BaSnZnSb2 (Cmc21) by MACE-MPA-0 (machine-learned potential) -> volume 31.8 A^3/atom
AgAlSiSe4 (I-4) by r2SCAN -> volume 24.7 A^3/atom